Calculated properties

Crystal & Space group & Method & Result \\
\hline
NbTiSc$_{2}$N$_{4}$ & P2/m, #10 & r2SCAN & interband ε$_{2}$ at 3 eV 3.0; interband ε$_{2}$ at 5 eV 6.0 \\
Pd6AgZn5 & Immm & r2SCAN & interband ε$_{2}$ at 0.5 eV 32; interband ε$_{2}$ at 0.75 eV 16; interband ε$_{2}$ at 1 eV 16; interband ε$_{2}$ at 1.25 eV 14; interband ε$_{2}$ at 1.5 eV 13; interband ε$_{2}$ at 2 eV 12 \\
RhPd2Bi & P4/mmm & r2SCAN & interband ε$_{2}$ at 3 eV 15; interband ε$_{2}$ at 5 eV 6.8 \\
Chevrel-phase PrMo$_6$Se$_8$ & - & r2SCAN & interband ε$_{2}$ at 0.5 eV 7.1; interband ε$_{2}$ at 0.75 eV 4.0; interband ε$_{2}$ at 1 eV 2.5; interband ε$_{2}$ at 1.25 eV 3.9; interband ε$_{2}$ at 1.5 eV 4.5; interband ε$_{2}$ at 2 eV 11 \\
AuPtRhSc & Pmmm, #47 & r2SCAN & interband ε$_{2}$ at 0.5 eV 45; interband ε$_{2}$ at 0.75 eV 26; interband ε$_{2}$ at 1 eV 22; interband ε$_{2}$ at 1.25 eV 19; interband ε$_{2}$ at 1.5 eV 15; interband ε$_{2}$ at 2 eV 33 \\
ordered YGe$_{0.5}$Si$_{0.5}$ & Amm2, #38 & r2SCAN & interband ε$_{2}$ at 3 eV 16; interband ε$_{2}$ at 5 eV 8.9 \\
Pt$_{2}$BaGeSi & P4/nmm, #129 & r2SCAN & interband ε$_{2}$ at 3 eV 5.4; interband ε$_{2}$ at 5 eV 6.7 \\
AuCu$_{2}$MgSc$_{4}$ & R$\bar{3}$m, #166 & r2SCAN & interband ε$_{2}$ at 0.5 eV 71; interband ε$_{2}$ at 0.75 eV 38; interband ε$_{2}$ at 1 eV 23; interband ε$_{2}$ at 1.25 eV 18; interband ε$_{2}$ at 1.5 eV 13; interband ε$_{2}$ at 2 eV 12 \\
RuMgP & P$\bar{6}$2m, #189 & r2SCAN & interband ε$_{2}$ at 0.5 eV 47; interband ε$_{2}$ at 0.75 eV 18; interband ε$_{2}$ at 1 eV 18; interband ε$_{2}$ at 1.25 eV 18; interband ε$_{2}$ at 1.5 eV 18; interband ε$_{2}$ at 2 eV 15 \\
InPd$_{4}$Mg & Cmmm, #65 & r2SCAN & interband ε$_{2}$ at 3 eV 8.4; interband ε$_{2}$ at 5 eV 5.4 \\
PtB & R-3m & r2SCAN & interband ε$_{2}$ at 0.5 eV 57; interband ε$_{2}$ at 0.75 eV 31; interband ε$_{2}$ at 1 eV 21; interband ε$_{2}$ at 1.25 eV 18; interband ε$_{2}$ at 1.5 eV 17; interband ε$_{2}$ at 2 eV 15 \\
AlInSc$_{2}$C & P4/mmm, #123 & r2SCAN & interband ε$_{2}$ at 3 eV 15; interband ε$_{2}$ at 5 eV 8.2 \\
PdNbB & Cmcm, #63 & r2SCAN & interband ε$_{2}$ at 0.5 eV 39; interband ε$_{2}$ at 0.75 eV 34; interband ε$_{2}$ at 1 eV 30; interband ε$_{2}$ at 1.25 eV 29; interband ε$_{2}$ at 1.5 eV 26; interband ε$_{2}$ at 2 eV 27 \\
Zr4TaRu5 & P4/mmm & r2SCAN & interband ε$_{2}$ at 0.5 eV 56; interband ε$_{2}$ at 0.75 eV 41; interband ε$_{2}$ at 1 eV 28; interband ε$_{2}$ at 1.25 eV 24; interband ε$_{2}$ at 1.5 eV 23; interband ε$_{2}$ at 2 eV 22 \\
ScMg2ZrAg2Au2 & P-4m2 & r2SCAN & interband ε$_{2}$ at 3 eV 7.9; interband ε$_{2}$ at 5 eV 8.0 \\
Ta$_{3}$SnS$_{8}$ & P6$_{3}$mc, #186 & r2SCAN & interband ε$_{2}$ at 3 eV 6.8; interband ε$_{2}$ at 5 eV 5.3 \\